First-principles data

Task: estimate the ωB97X-D3(BJ) result for gaseous IrOBr (name: bromooxoiridium).
Answer: net Hirshfeld charge on the Ir atom 0.22 e, net Hirshfeld charge on the O atom -0.16 e and net Hirshfeld charge on the Br atom -0.06 e

Task: estimate the hybrid DFT (HSE06) result for molybdenum adatom on free-standing single-layer 1T-PtS2 (remark: the same atoms are lower as another defect; a hybrid suits the metal reservoir poorly; not checked against measurements).
Answer: neutral defect formation energy referenced to bcc Mo 2.83 eV

Task: estimate the ωB97X-D3(BJ) result for the reactant complex of the gas-phase ligand exchange Al(CH3CH(CH3)O)(CH3)2 + AlCl3 → Al(CH3)2Cl + Al(CH3CH(CH3)O)Cl2 (singlet).
Answer: scissile Al–O bond distance 1.68 Å, Mayer bond order for the aluminum–oxygen bond that undergoes cleavage in the reaction 1.22, scissile Al–Cl bond distance 2.24 Å, Mayer bond order for the aluminum–chlorine bond that undergoes cleavage in the reaction 0.73, distance between the Al and Cl atoms that become bonded in the reaction 2.30 Å and MBO(Al–Cl) for the bond formed during the reaction 0.60

Q: What does hybrid DFT (HSE06) give for near-interfacial V_O in an amorphous SiO2/InGaZnO4 bilayer, both layers amorphous (0.8 Å into the amorphous InGaZnO4 from interface 1, at a site bonded to 1 Ga + 1 In + 1 Si, Fermi level at the VBM of amorphous InGaZnO4, against O2 molecules) (remark: one site in one model; a lower structure may be missing; not checked against measurements)?
A: The formation energy of the defect with charge q = +2 is -1.47 eV.

Q: What does ωB97X-D3(BJ) give for gaseous SiClBr2I⁻ (doublet, anion of: dibromochloroiodosilane)?
A: The Hirshfeld spin population on the Cl atom is 0.04, the least positive Hirshfeld spin population of any bromine atom is 0.06, the most positive spin population of an individual bromine atom from Hirshfeld analysis is 0.20 and the Hirshfeld spin population on the I atom is 0.32.

Q: What does r2SCAN+rVV10//rev-vdW-DF2 give for CH2CO(ads) → CH2(ads) + CO(ads) on RhSi(011) with Si termination, MnP structure type, axes b < a < c (remark: not checked against measurements)?
A: The ΔrE for separately adsorbed species is 0.35 eV.

Q: What does PBEsol ΔSCF on r2SCAN+rVV10 geometries give for an N atom (in C2H6NSn; bonded to 2 C and Sn) of reacted Sn(NMe2)4 (split into C2H6NSn (on Si and Ti), 2 × C2H6N (on Ti) and C2H6N (on Si)) on clean C54-TiSi2(001) slab (coverage 0.64 per nm²) (remark: its lab check passed, but had no case like this; the thin slab distorts; the surface is metastable, as it has a lower form; other products may be lower)?
A: The nitrogen 1s electron binding energy below the Fermi level after calibration against a single experimental peak is 397.95 eV.

Task: estimate the DFT (r2SCAN) result for La3Ni4Si4 (Immm, orthorhombic) (r2SCAN structure, axes a < b < c).
Answer: ρλ along the a axis at constant λ 12.4 ×10⁻¹⁶ Ω m², product of bulk resistivity and electron mean free path for current along b, with constant mean free path 14.9 ×10⁻¹⁶ Ω m², resistivity–mean free path product for transport along c, constant-λ approximation 23.4 ×10⁻¹⁶ Ω m² and resistivity times electron mean free path (same λ for all states, from the directional mean of the conductivity) 15.8 ×10⁻¹⁶ Ω m²

Task: estimate the rev-vdW-DF2 result for the band of the Ge-H stretch of GeH bonded to three Ge (one mode per cell) at the reacting site before the step PH3(g) → PH2* + H* (at two bonded surface atoms (bare Ge and bare Ge)) on otherwise H-terminated Ge(110) (1.4 nm² cell).
Answer: band position (harmonic approximation) 1924 cm⁻¹

Q: What does PBEsol ΔSCF on r2SCAN+rVV10 geometries give for a surface F atom (bonded to Al, and to Al of the adsorbate; 0.4 Å above the adsorbate-free surface's top heavy atom) beside intact adsorbed AlEt3 on a-Al2O3 with F coverage of 7.2 nm⁻² (coverage 0.90 per nm²) (remark: its lab check passed, but had no case like this; one small patch, and a learned potential made the glass; the surface is metastable, as it has a lower form; partly dissociated, with a bond stretched by over 18%; a bond of the surface opens)?
A: The F 1s core-electron binding energy (CEBE) from the adsorbate-free substrate's vacuum level on a scale anchored to one measured line is 693.54 eV.

Task: estimate the ωB97M-V/SMD//B3LYP-D4 result for aqueous-phase HF attack on a GeH(GeH3)2–H cluster representing germanium with cleavage of the Ge–H bond (3 further explicit waters, etchant at 1 mol/L, direct path with no adduct) (remark: this method missed its lab check; ωB97M-V's barriers for Ge and SiGe are far above those from measured etch rates).
Answer: ΔG‡ component at 25 °C from the electronic energy in vacuum 128.7 kJ mol⁻¹, implicit-solvent correction to the activation free energy at 25 °C -27.6 kJ mol⁻¹, contribution of the zero-point energy change to the free energy of activation at 25 °C -5.3 kJ mol⁻¹, thermal enthalpy correction to ΔG‡ (excluding ZPE) at 25 °C 1.5 kJ mol⁻¹ and entropic component of the activation free energy (−TΔS, 25 °C) 48.1 kJ mol⁻¹

Task: estimate the LAK on r2SCAN geometries result for an O atom (bonded to 4 In; 3.61 Å from the defect) at interstitial H (charge +1; as a hydroxyl; nearest metals In at 2.6 Å, In at 2.7 Å, In at 2.7 Å, In at 3.0 Å and Ga at 3.0 Å) in amorphous In-Ga-O with In:Ga = 1:1 (remark: such values missed their lab check; a learned potential made the glass; includes a lasting rearrangement of the glass).
Answer: ¹⁷O quadrupolar coupling constant C_Q 2.51 MHz